DFT results

HSE06 run on O vacancy with added H and F near the interface of orthorhombic Hf0.5Zr0.5O2(100) on amorphous SiO2, 0.7 Å into the orthorhombic Hf0.5Zr0.5O2 from interface 1 (remark: one site in one model; a lower state of another sort isn't counted; not checked against measurements) finished: passivation reaction energy (negative if exothermic) exchanging atoms with H2 molecules and F2 molecules (Fermi level at mid-gap of orthorhombic Hf0.5Zr0.5O2) = -5.05 eV, passivation reaction energy (negative if exothermic) from HF (Fermi level at mid-gap of orthorhombic Hf0.5Zr0.5O2) = -2.14 eV